First-principles data

Formula  Symmetry  Case  Theory  Strain averaged over the two transverse directions [%]
hexagonal Ir<sub>3</sub>Cr  P6<sub>3</sub>/mmc  uniaxially strained by +0.75% along [0001]  DFT-PBEsol  -0.166